DFT results

MnNi3S4 [No. 215] / PET-OMat-S (machine-learned potential) / heat of formation: -0.5 eV/atom
Ba2SrCd2 [No. 164] / PBEsol / heat of formation: -0.2 eV/atom
NbSe2Br2 [No. 2] / rVV10 / heat of formation: -0.9 eV/atom
LiAuCl2 [I-42d] / r²SCAN+D3(BJ) / heat of formation: -1.0 eV/atom